{"formula": "RhCl(PF3)2 adsorbed on Rh(111) already carrying 5.1 C2H5 adsorbates per square nanometre", "case": "surface cell area 1.57 nm²", "xc": "rev-vdW-DF2", "shortest bond between an Rh atom of the adsorbate and an Rh atom of the surface [Å]": 2.60, "d(Cl_ads–Rh_surf), shortest [Å]": 2.35, "r(Rh–Cl) within the adsorbate [Å]": 2.48, "max. Rh-P bond length (adsorbate) [Å]": 2.20, "r(F–P) within the adsorbate [Å]": 1.59}
{"formula": "clean (100) surface of silicon with p(2×2) ordering of buckled dimers", "case": "C atom (bonded to H and 2 C; one of 4 alike) of intact adsorbed MgCp2, surface concentration Γ = 0.85 nm⁻²", "xc": "r²SCAN+rVV10", "remark": "partly dissociated, with a bond stretched by over 18%", "C-H bond distance [Å]": 1.08, "minimum bond distance r_min(C–C) [Å]": 1.37, "longest C–C bond length [Å]": 1.47, "height z (z = 0 at the top heavy atom of the adsorbate-free surface) [Å]": 2.3}
{"formula": "titanium diboride (TiB2)", "sg": "P6/mmm", "case": "substitutional copper impurity at the boron site", "xc": "RPBE on r²SCAN geometries", "remark": "not checked against measurements; may not be converged with the cell's size", "dissolution energy of Cu with elemental bulk Cu and B as reference states [eV]": 3.59}
{"formula": "[Au(H2O)2]⁺(aq) + Cl⁻(aq) ⇌ [AuCl(H2O)](aq) + H2O", "xc": "DLPNO-CCSD(T)/CBS//B3LYP-D4 plus ωB97M-V/SMD solvation with no outer waters", "remark": "the same calculation in ωB97M-V/SMD missed its lab check; the method's mean absolute error on like measurements is 9.5 log units", "base-10 logarithm of the binding constant K at 25 °C": 20.7}